First-principles data

zinc(II) oxide, N-Li pair (NO–LiZn), charge state -1, C_3v symmetry; HSE06 at r²SCAN's lattice; average distance between the defect N atom and 3 neighboring Zn atoms 1.925 Å; average distance between the defect Li atom and 3 neighboring O atoms 1.921 Å